tetragonal BaYGa2 [P4/mmm]; r2SCAN; Ba 5d projected DOS at the Fermi level (states/eV per Ba atom): 0.51; Y 4d projected DOS at the Fermi level (states/eV per Y atom): 0.68; Ga 4s projected DOS at the Fermi level (states/eV per Ga atom): 0.064; Ga 4p projected DOS at the Fermi level (states/eV per Ga atom): 0.47